When a Zn atom (neighbours O at 1.87, 1.94, 1.95 and 2.06 Å; nearest metal Ga at 2.87 Å; 3.35 Å from the defect) at interstitial H (charge 0; as H on metal; nearest metals Zn at 1.8 Å, Zn at 1.8 Å, Zn at 2.5 Å, Zn at 2.6 Å and Ga at 2.8 Å) in a-InGaZnO₄ at a low density of 5.53 g/cm³ is calculated with HSE06 on r2SCAN geometries (remark: a learned potential made the glass; the structure isn't a minimum in HSE06; this form is never the stable one in HSE06), the atomic s spin population ρs in the PAW sphere is -0.001 electrons, the p-projected spin density integrated over the atomic PAW sphere is 0.000 electrons and the d component of the site-projected spin magnetisation (PAW sphere) is 0.004 electrons.